Simulation summary

Formula	Space group	Case	Functional	Remark	Result
tetragonal P42/nmc Hf₀.₅Zr₀.₅O₂ with Ge substituting 6.25% of the cations	-	Hf₁₅Zr₁₅Ge₂O₆₄ SQS supercell, one configuration, matched to the polar phase's (001) plane at -1% biaxial strain, own lowest-energy orientation	DFT (LDA)	the same calculation in r2SCAN+rVV10 missed its lab check	energy relative to the polar Pca21 film -2.0 meV per formula unit
one Fe atom on free-standing monolayer 1H-TaS2 with one S vacancy in the upper face	-	where it lands from above	rev-vdW-DF2	-	Bader charge of Fe 0.20 e; Hirshfeld moment of Fe 2.84 μB; net spin moment 3.1 μB; shortest Fe-S distance 2.35 Å; shortest Fe-Ta distance 2.56 Å
freestanding HfO₂ membrane with (011) faces and 4 cation layers, derived from the polar oIII polymorph (Pca2_1)	-	spontaneous polarization along c, positive termination gains 1 F⁻ and negative termination has 1 O swapped for F, both per 37 Å²	r²SCAN+rVV10	not checked against measurements	spacing between cation layers 1 and 2 (counted from the polarization's positive face) 1.351 Å; spacing between cation layers 2 and 3 (counted from the polarization's positive face) 2.040 Å; spacing between cation layers 3 and 4 (counted from the polarization's positive face) 1.548 Å
amorphous InGaZnO4	-	In atom (bonded to 5 O at 2.06 to 2.17 Å), defect-free, quenched sample 4	HSE06 on r²SCAN geometries	such values missed their lab check, which had only other elements; a learned potential made the glass	quadrupole coupling C_Q of ¹¹⁵In -135 MHz
Hf replacing Ga at the 180° (21-30) DW in wurtzite-phase GaN	-	stepped IDB* (a kink each 2½ cells), propagating through movement of those kinks, net defect charge +1, one defect in each 87 Å² of wall	PBEsol on r²SCAN+rVV10 geometries	not checked against measurements; uncorrected for its images' field, which can attract the wall	barrier for the wall to step through the defect (easier direction) 0.770 eV; barrier for the wall to step through the defect (harder direction) 0.774 eV; highest overall climb for the wall to pass the defect (easier direction) 1.220 eV; highest overall climb for the wall to pass the defect (harder direction) 1.243 eV
gaseous Al(PMe3)Cl3	-	from the crystal with space group P21/m, 2 formula units per primitive cell	rev-vdW-DF2	-	dipole moment 7.69 D; lowest harmonic wavenumber 25 cm-1; mean Al-Cl bond length 2.131 Å; mean Al-P bond length 2.410 Å
CH₃CH on CsCl-type RuSi(110) terminated by both Ru and Si	-	-	rev-vdW-DF2	-	net Bader charge on the adsorbate -0.89 e; work function change on adsorption (one adsorbate per 0.97 nm²) -0.38 eV; highest harmonic wavenumber of the adsorbate 2995 cm-1
rutile TiO2 with 2 Al for Ti and 2 interstitial Li in 8 formula units	-	lowest arrangement found, stress-free, space group C2, the ideal rutile cell's axes a ≤ b, single domain at 0 K and fixed strain	r²SCAN+rVV10 with PBEsol's Born charges and ε∞	this method missed its lab check; undoped rutile TiO2 comes out much too soft	permittivity between fields of ±1 MV/cm (along c) 53.5; polarization induced by 1 MV/cm (along c, in the stiffer sense) 4.61 μC/cm²; energy density stored at 1 MV/cm (along c, in the stiffer sense) 2.30 J/cm³; polarization induced by 1 MV/cm (along c, in the softer sense) 4.69 μC/cm²; energy density stored at 1 MV/cm (along c, in the softer sense) 2.33 J/cm³
cubic diamond (C)	-	substitutional magnesium atom, charge 0, spin 1, about C3v symmetry, nucleus: Mg with 12 C at 1.83 to 2.56 Å, part of the defect, 1.86 Å from the atom with the most spin	PBEsol on HSE06 geometries	not a gapped ground state in this method; the isotropic part lacks core polarization	isotropic ²⁵Mg hyperfine coupling a 4.20 MHz; axial ²⁵Mg hyperfine coupling b (A∥ = a + 2b) 1.67 MHz
GeSi3	P-4m2	Nb on Si's site, an ordered alloy, on the 2g site with 2 Si + 2 Ge neighbours at a mean 2.38 Å	DFT-HSE06	-	distance from the Nb atom to its nearest neighbour, Si (charge +1) 2.46 Å; displacement of the Nb atom from the lattice site (charge +1) 0.89 Å; distance from the Nb atom to its nearest neighbour, Si (charge 0) 2.47 Å; displacement of the Nb atom from the lattice site (charge 0) 0.49 Å; distance from the Nb atom to its nearest neighbour, Si (charge -1) 2.50 Å; displacement of the Nb atom from the lattice site (charge -1) 0.02 Å
the gas-phase dissociative ionization e⁻ + Zn(SiMe3) → Zn⁺ + SiMe3 + 2 e⁻	-	-	PBE0-D3(BJ)//ωB97X-D3(BJ)	not checked against measurements	thermochemical threshold energy at 0 K 9.94 eV
native copper oxide modeled as Cu₂O(100) with 5.6 bridging OH nm⁻²	-	reaction O-[C4H12NSi]* + Hf(NMe2)4 → O-Hf(NMe2)3* + [C4H12NSi]NMe2 (Hf(NMe2)4 = tetrakis(dimethylamido)hafnium) at a full inhibitor layer of bis(dimethylamino)dimethylsilane (bound by SiMe2(NMe2)2 + H* → SiC4H12N* + C2H7N; 1.4 per nm²), surface cell area 1.43 nm², p = 10 Pa	transition-state theory on r²SCAN+rVV10	not checked against measurements; a higher saddle may lie on the way; an unconfirmed saddle; other bonds change too; with estimated vibrations	log10 of the net rate per site in s⁻¹, ignoring competing reactions (150 °C) -13.7; log10 of the net rate per site in s⁻¹, ignoring competing reactions (250 °C) -12.1; log10 of the net rate per site in s⁻¹, ignoring competing reactions (350 °C) -11.0